First-principles data

monoclinic Ge₂PdSr₂ in C2/m was studied in r2SCAN, where its worst-axis ρ0λ equals 111 ×10⁻¹⁶ Ω m².
Within r2SCAN, MnP-type PW in Pnma is found to have a worst-axis ρ0λ of 27.6 ×10⁻¹⁶ Ω m².
hexagonal In₄LaMg₆ in P6̄m2 was studied in r2SCAN, where its worst-axis ρ0λ equals 27.7 ×10⁻¹⁶ Ω m².
Mg3IrGa3Ge2 in P-62m was studied in r2SCAN, where its worst-axis ρ0λ equals 14.1 ×10⁻¹⁶ Ω m².
Within r2SCAN, orthorhombic Mo₃V₁₃ in Amm2 is found to have a worst-axis ρ0λ of 5.39 ×10⁻¹⁶ Ω m².
tetragonal GaIn₂Sc in P4/mmm was studied in r2SCAN, where its worst-axis ρ0λ equals 13.2 ×10⁻¹⁶ Ω m².
Within r2SCAN+rVV10, triclinic Ag₅Br₅Cl₂ in P1̄ is found to have a worst-axis ρ0λ of 770 ×10⁻¹⁶ Ω m² and a spin polarisation of the current of -5 %.
Within r2SCAN, tetragonal Al₄Cu₃Sr₂Zn in P4̄m2 is found to have a worst-axis ρ0λ of 18.7 ×10⁻¹⁶ Ω m².
monoclinic GaPt₅Ti₆ in C2/m was studied in r2SCAN, where its worst-axis ρ0λ equals 23.1 ×10⁻¹⁶ Ω m².
Within r2SCAN, monoclinic Ag₄F₉Zn₂ in C2/c is found to have a worst-axis ρ0λ of 329 ×10⁻¹⁶ Ω m² and a spin polarisation of the current of -100 %.
Within r2SCAN, Mn4Co8Al3Ge in R-3m is found to have a worst-axis ρ0λ of 26.6 ×10⁻¹⁶ Ω m² and a spin polarisation of the current of 69 %.
Within r2SCAN, tetragonal Ag₃Au₄Pt in I4/mmm is found to have a worst-axis ρ0λ of 11.7 ×10⁻¹⁶ Ω m².
Within r2SCAN, monoclinic PdS₄Y₅ in C2/m is found to have a worst-axis ρ0λ of 45.8 ×10⁻¹⁶ Ω m².
La2Ge2Bi in Cmmm was studied in r2SCAN+rVV10, where its worst-axis ρ0λ equals 38.7 ×10⁻¹⁶ Ω m².
hexagonal Al₃Au₂La in P6/mmm was studied in r2SCAN, where its worst-axis ρ0λ equals 18.2 ×10⁻¹⁶ Ω m².
rhombohedral La₂Mg₂Ni₁₅ in R3̄m was studied in r2SCAN, where its worst-axis ρ0λ equals 18.7 ×10⁻¹⁶ Ω m² and its spin polarisation of the current equals 53 %.